First-principles data

Crystal	Space group	Case	Functional	Result
W3MoS5Te2Se	Pm	-	HSEsol	theoretical energy band gap 1.37 eV
Sr2HfTiO6	I4/m	-	r²SCAN	crystallographic density Dx 6.469 g/cc; mean NN distance 2.109 angstrom; length of lattice vector a 5.629 angstrom; lattice constant c 8.062 angstrom; Hf–neighbour distance averaged over the 6 closest atoms 2.061 angstrom; Ti–neighbour distance averaged over the 6 closest atoms 1.967 angstrom
LiMoC2	R-3m	(11-20) surface, 4.6 Å film	GGA-PBEsol	theoretical energy band gap 0.00 eV
GaAl4P3As2	Imm2	(100) surface, 5.9 Å film	GGA-PBE	theoretical energy band gap 0.43 eV